* fluorinated m-HfO$_{2}$($\bar{1}$11) at a coverage of 18.3 F atoms nm⁻², surface F atom (bonded to Hf; 0.5 Å below the adsorbate-free surface's top heavy atom) beside intact adsorbed iPrOH, coverage 0.76 per nm²: r2SCAN+rVV10 (remark: the surface is metastable, as it has a lower form; a bond of the surface opens) F-Hf bond distance 1.91 Å